Formula, Symmetry, Method, Result
Pr3TaO4I6, P63/m, r2SCAN+rVV10, volume 28 Å³/atom
InNbO3, R-3, r2SCAN+rVV10, shear modulus 22 GPa; Young's modulus 55 GPa
potassium lanthanum telluride KLaTe2, #166, r2SCAN+rVV10, shear modulus 17 GPa; Young's modulus 43 GPa
W-Pd compound WPd3, #139, r2SCAN, density 14.14 g/cm³; energy above competing phases 96 meV/atom; cohesive energy 5.06 eV/atom; states at Fermi level 0.64 per eV per atom